DFT results

## potassium technetium oxide K3TcO5 (#152)
r²SCAN results
occupation n_3p per K atom: 6.0
centre of gravity of the occupied K 3p states with respect to the top of the valence band: -11.72 eV
occupation n_4d per Tc atom: 4.2
centre of gravity of the occupied Tc 4d states with respect to the top of the valence band: -4.58 eV
occupation n_2p per O atom: 4.9
centre of gravity of the occupied O 2p states with respect to the top of the valence band: -1.85 eV

## HfCu2Zn intermetallic (#194)
r²SCAN results
occupation n_5d per Hf atom: 3.5
Hf 5d-band center vs. EF (occupied states): -2.40 eV
occupation n_3d per Cu atom: 9.7
Cu 3d-band center vs. EF (occupied states): -3.59 eV
occupation n_3d per Zn atom: 9.9
Zn 3d-band center vs. EF (occupied states): -7.33 eV

## bismuth cadmium iodide BiCdI (#11)
r2SCAN+rVV10 results
occupation n_5p per I atom: 5.6
centre of gravity of the occupied I 5p states with respect to the top of the valence band: -3.39 eV

## C10H7ClN4 (#2)
r2SCAN+rVV10 results
occupation n_3p per Cl atom: 5.1
centre of gravity of the occupied Cl 3p states with respect to the top of the valence band: -3.19 eV